DFT (r2SCAN) predicts that Cr$_{2}$As [P4/nmm] ((001)-plane biaxial strain: -1%) (remark: doubtful) has a net moment of 0.00 μB/atom.
AM05+U predicts that PbCaFeNbO$_{6}$ [F-43m] has a net moment of 0.50 μB/atom.
DFT-PBEsol predicts that VNb$_{2}$TaSe$_{8}$ [Cmmm] has a net moment of 0.13 μB/atom.
In the lab, unstrained CoPt (CuAu type, P4/mmm) shows a saturation moment per atom of 1 μB (0 K, ordered state). DFT-PBE gives L11 CoPt (uniaxial strain ∥ [0001]: -3%) a net moment of 1.06 μB/atom.
PBE+U gives Li2MnGaO4 [C2] a net moment of 0.17 μB/atom.
DFT-PBE gives Mn$_{2}$CoNiAs$_{2}$ [R3m] (pressure: 6 GPa) a net moment of 1.17 μB/atom.
DFT-PBE predicts that BaCaRu$_{2}$O$_{6}$ [I-42m] has a net moment of 0.39 μB/atom.
DFT (LDA) predicts that eskolaite (Cr$_{2}$O$_{3}$) ((0001)-plane biaxial strain: +1%) has a net moment of 0.00 μB/atom.